First-principles data

Calculations on 1-hexene adsorbed on amorphous HfO2 with 6.7×10¹⁴ OH/cm² (cell footprint 1.19 nm², gas pressure set to 10 Pa) with transition-state theory on HSE06-D3(BJ)//r2SCAN+rVV10 (remark: not checked against measurements; one patch of a glass that a learned potential made) yield a log10(equilibrium coverage) of the molecularly adsorbed species at 250 °C, as a fraction of sites and with reactions neglected of -3.6.